Compound	Space group	Functional	Shear modulus [GPa]	Young's modulus [GPa]
olivine-type disodium tetrafluoroberyllate	-	r2SCAN+rVV10	23	59
YPt2Au3	#191	DFT-r2SCAN	50	135
Ca3InN	#221	DFT-r2SCAN	38	93
ordered BeTe0.5S0.5	#122	DFT-r2SCAN	54	131
PrGeSi	#74	DFT-r2SCAN	20	56
Nd2RuAl3	#194	r2SCAN+rVV10	57	142
ZrNbO4	#12	DFT-r2SCAN	50	137
Sb5Se8	#216	r2SCAN+rVV10	4	12